Computed values

Formula	Space group	Case	Functional	Remark	Result
monoclinic HfO2	-	vacancy–Zr complex (Va_{O}–Zr_{Hf}), charge +1, spin 1/2, on the O site with 3 Hf at a mean 2.08 Å, about C1 symmetry, nucleus: Hf with 7 O at 2.05 to 2.25 Å, 3.4 Å from the atom with the most spin	HSE06	-	site spin magnetisation (Voronoi-cell integration) 0.004 electrons; d contribution to the site's PAW-sphere spin magnetisation 0.004 electrons
diamond cubic Si	Fd-3m, No. 227	S–Au complex (S_{Si}–Au_{Si}), charge 0, spin 1/2, about Cs symmetry, nucleus: Si with 4 Si at 2.32 to 2.36 Å, 3.83 Å from the atom with the most spin, mean of 2 alike	HSE06	-	site spin magnetisation (Voronoi-cell integration) 0.018 electrons; spin-up minus spin-down s occupation in the atom's PAW sphere 0.002 electrons; p-orbital spin population in the atom's PAW sphere 0.007 electrons
diamond-cubic Ge	Fd-3m	Co on Ge's site, at the measured lattice, charge -2, spin 3/2, about Td symmetry, nucleus: Ge with 4 Ge at 2.44 to 2.46 Å, 3.97 Å from the atom with the most spin, mean of 12 alike	DD-PBE0 on HSE06 geometries	-	site spin magnetisation (Voronoi-cell integration) 0.021 electrons
alpha-quartz GeO2	P3121	F on O's site next to Y on Ge's site, charge -1, spin 1/2, about C1 symmetry, nucleus: F with 1 Y at 2.16 Å and 1 Ge at 2.17 Å, part of the defect, 2.17 Å from the atom with the most spin	HSE06	this charge is never the stable one	site spin magnetisation (Voronoi-cell integration) 0.130 electrons; spin-up minus spin-down s occupation in the atom's PAW sphere 0.006 electrons; p-orbital spin population in the atom's PAW sphere 0.096 electrons